Computed values

amorphous InGaZnO4 with 6.9 OH groups/nm², Ga atom (in C2H6GaO; bonded to O and C, and to 2 O of the surface) of the adsorbed product of the step O-GaEt2* + H2O → O-GaEt(OH)* + C2H6 (earlier: GaEt3 binds at O-H and loses Et as C2H6), surface concentration Γ = 0.86 nm⁻² by HSE06 ΔSCF on r2SCAN+rVV10 geometries (remark: its lab check passed, but had no case like this; one small patch, and a learned potential made the glass; the surface is metastable, as it has a lower form; its calibration, in a metal, may not carry over; the product may have lower forms) → Ga 2p3/2 core-level binding energy (CLBE, from the surface's pre-adsorption vacuum level, aligned to one measured peak) 1122.11 eV
adsorbate-free Ge(100) with buckled Ge-Ge dimers in a p(2×2) arrangement, Ga atom (in C4H10Ga; bonded to 2 C, and to 2 Ge of the surface) of reacted GaEt3 (split into C4H10Ga (on Ge) and C2H5 (on Ge)), surface concentration Γ = 0.78 nm⁻² by HSE06 ΔSCF on r2SCAN+rVV10 geometries (remark: its lab check passed, but had no case like this; its calibration, in a metal, may not carry over; other products may be lower) → Ga 2p3/2 core-level binding energy (CLBE, from the surface's pre-adsorption vacuum level, aligned to one measured peak) 1120.93 eV
clean GaN(10-10), surface Ga atom (bonded to 3 N, and to C of the adsorbate; 0.1 Å above the adsorbate-free surface's top heavy atom) beside reacted AlMe2(OiPr) (split into C4H10AlO (on Ga and N) and CH3 (on Ga)), surface concentration Γ = 1.01 nm⁻² by r2SCAN ΔSCF on r2SCAN+rVV10 geometries (remark: its lab check passed, but had no case like this; its calibration, in a metal, may not carry over; other products may be lower) → Ga 2p3/2 core-level binding energy (CLBE, from the surface's pre-adsorption vacuum level, aligned to one measured peak) 1121.51 eV
bare (010) face of beta-Ga2O3, Ga atom (in C2H6Ga; bonded to 2 C, and to 2 O of the surface) of reacted GaMe3 (split into C2H6Ga (on O) and CH3 (on Ga)), surface concentration Γ = 0.73 nm⁻² by PBEsol ΔSCF on r2SCAN+rVV10 geometries (remark: its lab check passed, but had no case like this; the surface is metastable, as it has a lower form; its calibration, in a metal, may not carry over; other products may be lower) → Ga 2p3/2 core-level binding energy (CLBE, from the surface's pre-adsorption vacuum level, aligned to one measured peak) 1122.77 eV